DFT results

crystal; symmetry; theory; excess enthalpy over a mechanical mixture of Fd-3m MgIn2S4 and Fd-3m MgAl2S4 [meV per atom]
rhombohedral magnesium aluminum indium sulfide (Mg2Al3InS8); R-3m; RPBE; 14.15